rVV10 predicts that AgAsCO (space group P21/m) has a cell parameter a of 4.661 Å, a unit-cell parameter b of 5.878 Å, a c-axis length of 6.337 Å, a crystallographic density Dx of 4.118 g/cm³, an average distance from each atom to its closest neighbor of 1.693 Å and a cell angle beta (conventional cell) of 101.7 deg.